DFT results

compound & case & method & remark & C 1s XPS peak position on a binding-energy scale zeroed at the adsorbate-free surface's vacuum level and calibrated with one measured line [eV] \\
\hline
dehydrated a-SiO$_2$ (strained, exposed Si sites, 1.4 free OH nm⁻²) & C atom (bonded to 2 H and 2 C; C-C 1.52 Å) of intact adsorbed BuPO3H2, adsorbed at an areal density of 0.69/nm² & HSE06 ΔSCF on r2SCAN+rVV10 geometries & its lab check passed, but had no case like this; one small patch, and a learned potential made the glass; the surface is metastable, as it has a lower form; at best metastable, as a reacted form is lower & 291.21 \\